- MgZn$_{2}$CdO$_{4}$ (space group Pmmm): GGA-PBEsol (remark: doubtful: the cell and its end members may not have kept one structure) energy relative to the composition-weighted average of MgCd$_{3}$O$_{4}$ and MgZn$_{3}$O$_{4}$ in their Pmmm forms 34.34 meV/atom